DFT results

rev-vdW-DF2 predicts that OOH adsorbed on Ru(0001) already carrying 5.9 CH₃ adsorbates per square nanometre (1.02 nm² cell) (remark: an adsorbed state may be short-lived) has a shortest adsorbate-to-substrate O–Ru bond distance of 1.97 Å, an intra-adsorbate O–O bond length of 1.52 Å and an intramolecular O–H bond length of the adsorbed species of 0.98 Å. r2SCAN on r2SCAN+rVV10 geometries gives the reaction Ga-O + NH3 → Ga-NH2 + H-O of one molecule with one Ga-O bond in amorphous InGaZnO4 (at one 1.84 Å bond picked as typical, with the attacked Ga bonded to 4 O, and the leaving O to 2 Ga and 1 Zn at angles of 115° and 122° to the bond) (remark: not checked against measurements; a learned potential made the glass; other bonds change too; the search is unsure in glasses with a metal; includes a lasting rearrangement of the glass) a relative energy ΔE of the reactant complex (free gas + empty glass = 0) of 1.31 eV. r2SCAN molecular dynamics predicts that the C primary knock-on atom (PKA) in SiC (silicon carbide) (P6₃mc) (4H polytype, on one of the polytype's inequivalent sites, bonded to 4 Si, 192-atom cell at 0 K, kicked about 3° off [000-1], 3° from pointing at a bonded neighbour, on a line that passes 0.1 Å from the Si atom 1.9 Å ahead, one trajectory after a recoil of 97.2 eV) has a kinetic energy of the primary knock-on atom at 2.29 fs of 64.96 eV, a kinetic energy of the primary knock-on atom at 3.22 fs of 23.42 eV, a kinetic energy of the primary knock-on atom at 4.92 fs of 6.15 eV, a kinetic energy of the primary knock-on atom at 7.53 fs of 21.47 eV, a kinetic energy of the primary knock-on atom at 10.69 fs of 23.07 eV and a kinetic energy of the primary knock-on atom at 15.9 fs of 18.51 eV. r2SCAN predicts that Nᵢ–Hᵢ in wurtzite gallium(III) nitride (P6₃mc) (net spin 0 μB at charge +2 and 1 μB at charge +1) (remark: a lower electronic state was found; the pair isn't bound at some charges; one charge would lose its carrier to a band; from an extrapolated curve; such barriers missed their lab check, and real ones can be far lower) has a height of the crossing point above the initial-state minimum in the configuration coordinate diagram, electron capture at q = +2 of 0.87 eV. HSE06 ΔSCF predicts that a Ga atom (bonded to 1 O at 1.91 Å and 3 N at 1.95 to 1.97 Å; 5.2 Å from the defect's centre; 0.8 Å into the GaN from the interface at the Ga face (0001) of GaN) at a Ga vacancy (charge +3; 6.1 Å into the GaN from the interface at the Ga face (0001) of GaN) in a stack of Al2O3 on GaN(0001) (remark: atoms' shifts narrowly missed their lab check; one small model of the interface; the glass has partly ordered; atoms move off their sites) has a Ga 2p binding energy minus its average over interior sites of the GaN without the defect of 1.40 eV. RPBE predicts that an isolated Ir adatom on Ni(100) (remark: the same calculation in r2SCAN+rVV10 missed its lab check on barriers) has a hopping diffusion barrier E_hop along the lowest-barrier direction of 1.115 eV and an Ea for exchange with a surface atom of 0.942 eV. r2SCAN ΔSCF on r2SCAN+rVV10 geometries predicts that a C atom (bonded to O and Co; C-O 1.14 Å, C-Co 1.80 Å; one of 5 alike) of intact adsorbed dicobalt hexacarbonyl tert-butylacetylene on monoclinic HfO₂ (1̄11) surface after fluorination (18.3 × 10¹⁴ F atoms/cm²) (coverage 0.76 per nm²) (remark: not checked against measurements; the surface is metastable, as it has a lower form; a bond of the surface opens) has an initial-state part of the C 1s shift (relative to C bonded to O and Co in gaseous CCTBA, a mean over 5 such atoms) of 0.70 eV. r2SCAN on HSE06 geometries gives Ru_Zr in baddeleyite (zirconium oxide) (charge -1, spin 1/2, about C1 symmetry, nucleus: Zr with 7 O at 2.05 to 2.27 Å, 3.17 Å from the atom with the most spin) a site spin magnetisation (Voronoi-cell integration) of 0.001 electrons.